Simulation summary

crystal & space group & case & method & remark & result \\
\hline
La$_3$Mg$_2$Ga$_4$ & C2/m & - & DFT (r2SCAN) & - & Bader partial charge averaged over La sites 1.32 e; Bader partial charge averaged over Mg sites 1.34 e; Bader partial charge averaged over Ga sites -1.66 e \\
Ru3Rh3Pt & P63/m & - & DFT (r2SCAN) & - & free-carrier plasma energy without interband screening 4.43 eV; minimum unscreened plasma energy over polarizations 3.38 eV; energy of the lowest-lying plasmon 9.46 eV; −ε′/ε″ (633 nm) 0.35; total solar absorptance of an opaque surface 23 %; luminous transmittance of a 10 nm thick film 7 % \\
TiTa$_2$Mo$_5$ & I4/mmm & - & DFT (r2SCAN) & metallic, and in good metals electrons carry most of the heat & electronic contribution to the thermal conductivity at 300 K (Wiedemann–Franz law) 110 W m⁻¹ K⁻¹; K/G 3.15; longitudinal acoustic velocity 5.41 km s⁻¹; sound velocity v$_T$ (shear mode) 2.56 km s⁻¹; Debye-averaged speed of sound 2.88 km s⁻¹; characteristic Debye temperature Θ 339 K; minimum lattice thermal conductivity κ$_{min}$ 0.92 W m⁻¹ K⁻¹ \\
HgVAsO$_6$ & P312 & - & DFT (r2SCAN) & - & V/N 11.6 Å³ per atom \\
Mn$_2$Al & Cmcm & - & DFT (r2SCAN) & - & modulus of rigidity 57.8 GPa; Young's modulus of elasticity 137 GPa; negative ratio of transverse to axial strain 0.18; mass density 5.34 g/cm³; bulk modulus 71.2 GPa; universal anisotropy factor A$_U$ 2.4 \\
Na3PdGa3O8 & R-3m & - & DFT (r2SCAN) & - & Bader partial charge averaged over Na sites 0.87 e; Bader partial charge averaged over Pd sites 1.41 e; Bader partial charge averaged over Ga sites 1.96 e; Bader partial charge averaged over O sites -1.24 e \\
Y$_2$Ti$_2$SiO$_9$ & C2/m & - & DFT (r2SCAN) & - & effective mass of holes at 6° to the bc-plane normal 4.8 m_0; valence-band hole effective mass at an angle of 6° to c 6.4 m_0; m$_h$* (∥ b) 9.1 m_0 \\
Sc3NiPd2Sn3 & P-62m & - & DFT (r2SCAN) & - & DOS at the Fermi level (SOC included) 0.26 per eV per atom \\
Sc3N2 & R-3m & - & DFT (r2SCAN) & - & elastic constant C$_{11}$ 303 GPa; elastic constant C$_{12}$ 68.7 GPa; elastic constant C$_{13}$ 35.0 GPa; elastic constant C$_{33}$ 238 GPa; elastic constant C$_{44}$ 20.3 GPa; elastic constant C$_{14}$ -8.6 GPa \\
Sr2Zn3Al & Cm & - & DFT (r2SCAN) & - & intraband plasma frequency 3.54 eV; root-mean-square Fermi velocity 5.08 ×10⁵ m/s; ρ·λ 22.4 ×10⁻¹⁶ Ω m²; ω$_p$,min 2.82 eV; Drude plasma energy (maximum over directions) 4.04 eV; resistivity–mean free path product along the best axis 17.7 ×10⁻¹⁶ Ω m² \\
SrAu$_2$Ga$_5$ & C2/m & - & DFT (r2SCAN) & - & V/N 20.1 Å³ per atom \\
KSnSe$_3$ & P$\bar{1}$ & - & r²SCAN+rVV10 & - & calculated direct gap E$_g$^dir 1.36 eV; calculated SOC-corrected band gap 1.01 eV \\
Nb5P3 & Pnma & - & DFT (r2SCAN) & - & average Bader volume of Nb 14.5 Å3; average Bader volume of P 17.8 Å3 \\
CuMnTiS$_4$ & Imma & - & DFT (r2SCAN) & - & S 3p orbital occupancy per atom 4.8; E$_F$-referenced center of mass of the occupied S 3p partial DOS -3.79 eV \\
Cs$_3$NpF$_7$ & Cm & Np-237 Mossbauer data & DFT (r2SCAN) & - & neptunium isomer shift referenced to NpAl$_2$ -6 mm/s \\
ScNiAl$_4$ & Pmma & - & DFT (r2SCAN) & - & hyperbolic window width 0.00 eV; average interband contribution to Im(ε) in the 800–2500 nm range 37 \\
La$_8$InAl$_2$ & Immm & - & DFT (r2SCAN) & - & Bader partial charge averaged over La sites 0.62 e; Bader partial charge averaged over In sites -1.72 e; Bader partial charge averaged over Al sites -1.62 e \\
RbCr5Se8 & C2/m & - & DFT (r2SCAN) & - & dE_g/dP -38.1 meV/GPa; calculated hydrostatic deformation potential of the gap (dE_g/dlnV) 1.92 eV; calculated change in the smallest direct energy gap per unit volumetric strain 0.83 eV; slope of ln(magnetic moment) vs. ln(volume) 0.40; bulk modulus 50.4 GPa \\
sodium hexafluoroplumbate(IV) (Na$_2$PbF$_6$) & P$\bar{3}$1m & - & r²SCAN shifted to the HSE06 gap & - & ordinary-ray index of refraction at a wavelength of 589 nm 1.49; real part of the refractive index for E ∥ c at 589 nm 1.48 \\
CaMg$_2$MnS$_4$ & I4/mmm & - & DFT (r2SCAN) & - & principal EFG component V$_{zz}$ at the Ca site 1.83 ×10²¹ V/m²; asymmetry parameter of the electric field gradient at Ca 0.00; unsigned quadrupole coupling constant (QCC) of Ca 1.81 MHz; Ca NQR frequency ν$_{NQR}$ (highest line) 0.388 MHz; principal EFG component V$_{zz}$ at the Mg site -0.34 ×10²¹ V/m²; asymmetry parameter of the electric field gradient at Mg 0.00 \\
CaAgSn2 & Cmcm & - & DFT (r2SCAN) & - & wavelength at the reflectance minimum 520 nm; R$_{min}$ at the reflectivity dip 50 % \\
BaCuGa & P2$_1$3 & - & DFT (r2SCAN) & - & principal EFG component V$_{zz}$ at the Ba site -4.88 ×10²¹ V/m²; asymmetry parameter of the electric field gradient at Ba 0.00; unsigned quadrupole coupling constant (QCC) of Ba 27.8 MHz; Ba NQR frequency ν$_{NQR}$ (highest line) 13.9 MHz; principal EFG component V$_{zz}$ at the Cu site 6.34 ×10²¹ V/m²; asymmetry parameter of the electric field gradient at Cu 0.00 \\
Sr2AgCuSe2F2 & P-4m2 & - & DFT (r2SCAN) & - & Ag 4d orbital occupancy per atom 9.8; silver 4d band centre (filled states only, valence band top at zero) -4.06 eV; Cu 3d orbital occupancy per atom 9.9; copper 3d band centre (filled states only, valence band top at zero) -1.45 eV; Se 4p orbital occupancy per atom 5.2; selenium 4p band centre (filled states only, valence band top at zero) -2.85 eV \\
La$_2$Au$_4$ZnSi$_3$ & P$\bar{4}$m2 & - & DFT (r2SCAN) & - & Bader partial charge averaged over La sites 1.63 e; Bader partial charge averaged over Au sites -1.13 e; Bader partial charge averaged over Zn sites 0.34 e; Bader partial charge averaged over Si sites 0.30 e \\
Ti2Rh2In & P4/mbm & - & DFT (r2SCAN) & - & color coordinate L* 81; CIELAB a* -1; b* coordinate in CIELAB colour space 5; C* value in CIELAB color space 5 \\
Cs2Gd4Cu4S9 & C2/m & - & DFT (r2SCAN) & - & electron m* (∥ b) 0.39 m_0; effective mass of electrons along the crystallographic a axis 1.4 m_0 \\
Zr$_5$AlPb$_3$ & P6$_3$/mcm & - & DFT (r2SCAN) & - & V/N 22.3 Å³ per atom \\
AuSnGeTe3 & P21/m & - & r²SCAN+rVV10 & - & Fermi-level DOS projected onto Te 5p orbitals (per eV per Te atom) 0.43 \\
Rb$_5$Np$_2$O$_8$(O$_2$)$_2$ & C2/m & Np-237 Mossbauer data & DFT (r2SCAN) & - & neptunium isomer shift referenced to NpAl$_2$ -71 mm/s \\
La3Ir2Al4 & C2/m & - & DFT (r2SCAN) & - & Bader partial charge averaged over La sites 1.27 e; Bader partial charge averaged over Ir sites -2.98 e; Bader partial charge averaged over Al sites 0.53 e \\
La$_6$Mg$_{23}$Si & Fm$\bar{3}$m & - & DFT (r2SCAN) & - & E$_{form}$ -0.18 eV atom⁻¹ \\
RbThTe2Cl & P21/m & - & r²SCAN+rVV10 & - & electron DOS mass m$_{de}$ 1.7 m_0; 300 K effective density of conduction-band states N$_C$ 5.5e+19 cm^-3; E$_{CB2}$ − E$_{CB1}$ 0.29 eV; hole mass 1.5 m_0; hole density-of-states effective mass 1.9 m_0; hole effective density of states (Nv) at 300 K 6.7e+19 cm^-3 \\